DFT results

With r2SCAN+rVV10, we obtain for the band of the bend of OH bonded to Si (mixed with the Si-O stretch of OH bonded to Si; motion of the slab's own bonds; the higher in wavenumber of 2 such; one mode per cell) at the reacting site after the step Mg-O-H* + HfCl4 → Mg-O-HfCl3* + HCl (earlier: MgCp2 binds at O-H and loses Cp as CpH, then H2O replaces the grafted group's Cp with OH, releasing CpH) on α-cristobalite SiO2(101) with a single-silanol density of 4.9 nm⁻² (A_cell = 1.6 nm²) (remark: such values missed their lab check in r2SCAN+rVV10; the product may have lower forms) a ν̃_harm of 965 1/cm.